Computed values

KNaBaMgI6 [Cc] | DFT-r2SCAN | shear modulus: 4 GPa | Young's modulus: 11 GPa
orthorhombic BaU2O6 [Pnma] | r2SCAN+U | shear modulus: 47 GPa | Young's modulus: 122 GPa